| Formula | Symmetry | Case | Theory | Remark | Result |
|---|---|---|---|---|---|
| Sn4Ag3MgBa2 | P-4m2 | neutral nitrogen interstitial (N_i), supercell size: 30 atoms | HSE | - | N(E) within ~0.4 eV of EF 0.363 states/eV per atom |
| Rh5MoV4 | P4/mmm | titanium at the vanadium position (Ti_V) (site 1 of 2), 12.5% Ti doping | AM05 | - | N(E) within ~0.4 eV of EF 1.061 states/eV per atom |
| ordered InAs0.4Sb0.6 | C2/m | - | HSEsol | - | N(E) within ~0.4 eV of EF 0.463 states/eV per atom |
| BiZn2Au10 | P-1 | gallium at the zinc position (Ga_Zn) (site 1 of 2), 1 out of 4 | GGA-PBEsol | - | N(E) within ~0.4 eV of EF 0.342 states/eV per atom |
| SrCaPd2CuGe3 | P1 | - | GGA-PBEsol | - | N(E) within ~0.4 eV of EF 0.557 states/eV per atom; maximum zone-centre phonon frequency ω_max of the modelled cell 250.3 cm-1; E_mix (ref. Ca2Pd2CuGe3 and Sr2Pd2CuGe3, both Amm2) 5.244 meV/atom |
| Cu3Au-type SnNi3 | - | calcium at the nickel position (Ca_Ni), 8.33% Ca doping | GGA-PBEsol | - | N(E) within ~0.4 eV of EF 0.684 states/eV per atom |
| Sn2Cu | Pnma | - | GGA-PBEsol | - | N(E) within ~0.4 eV of EF 0.403 states/eV per atom |
| W4C3 | I4/mmm | neutral tungsten-site vacancy (V_W) (4-fold site), supercell size: 35 atoms | r2SCAN+SOC | - | N(E) within ~0.4 eV of EF 0.388 states/eV per atom |
| ZnIn5Te8 | C2 | neutral Zn interstitial, 28-atom cell | DFT-LDA | doubtful: a reported test of magnetic order or of stability may not show what is said of it | N(E) within ~0.4 eV of EF 0.154 states/eV per atom |
| ULiN2 | I41/amd | oxygen at the nitrogen position (O_N), 1 out of 16 | SOGGA | - | N(E) within ~0.4 eV of EF 0.940 states/eV per atom; electron spin polarization in an energy window around EF 69.08 %; total spin moment per cell 9 μB; largest on-site spin moment 1.225 μB |
| In5Ba3 | P63/mmc | - | HSE | - | N(E) within ~0.4 eV of EF 0.424 states/eV per atom |
| Cd2OS | Cmc21 | neutral oxygen-site vacancy (V_O), supercell size: 32 atoms | GGA-PBEsol | - | N(E) within ~0.4 eV of EF 0.011 states/eV per atom |